First-principles data

SiO<sub>2</sub>/GaN (polar faces), N vacancy (charge -1; 3.9 Å into the GaN from the interface at the Ga face (0001) of GaN; nearest its centre are Ga at 1.8 Å, Ga at 1.8 Å and Ga at 1.9 Å) in a stack
functional: PBEsol on HSE06 geometries
remark: atoms' shifts narrowly missed their lab check; one small model of the interface
initial-state N 1s core-electron binding energy shift (ΔCEBE) induced by the defect on one atom lying 3.1 Å from its centre, the lower in value of 2 classes at that radius: -0.24 eV
defect-induced N 1s BE shift without final-state effects (one atom 3.1 Å from the defect center, higher signed value of the 2 site types there): -0.14 eV
defect-induced initial-state N 1s binding-energy shift averaged over 3 atoms 3.2 Å from the defect center (lower-valued of 2 site types at that distance): -0.39 eV
defect-induced N 1s BE shift without final-state effects (mean of 2 atoms 3.2 Å from the defect center, higher signed value of the 2 site types there): -0.31 eV
initial-state contribution to the defect-induced Ga 2p binding-energy shift of an atom 3.2 Å from the defect's center: -0.40 eV
initial-state contribution to the defect-induced N 1s binding-energy shift of an atom 3.3 Å from the defect's center: -0.30 eV

sandwich of non-crystalline SiO<sub>2</sub> between TiN(001) slabs (oxygen content raised by 1.7 atoms per nm²), La on Si's site (2.9 Å into the amorphous SiO2 from the electrode's outer plane; nearest its centre are La at 0.0 Å, O at 2.2 Å and O at 2.3 Å) in a stack
functional: PBEsol on r²SCAN geometries
remark: atoms' shifts narrowly missed their lab check; one small model of the interface; atoms move off their sites
initial-state contribution to the defect-induced N 1s binding-energy shift of an atom 3.7 Å from the defect's center: -0.19 eV
initial-state contribution to the defect-induced Si 2p binding-energy shift of an atom 3.7 Å from the defect's center: -0.26 eV
initial-state contribution to the defect-induced O 1s binding-energy shift of an atom 3.7 Å from the defect's center: 0.35 eV
initial-state contribution to the defect-induced Ti 2p binding-energy shift of an atom 3.8 Å from the defect's center: -0.07 eV